r2SCAN meta-GGA predicts that interstitial B at the Σ11 (113)[1-10] symmetric tilt grain boundary in fluorite CoSi2 (number of solute atoms per unit GB area = 1.07 nm⁻²) (remark: not checked against measurements) has an energy of segregation from the same kind of site in bulk CoSi₂ to the most stable site (negative if bound) of -1.56 eV.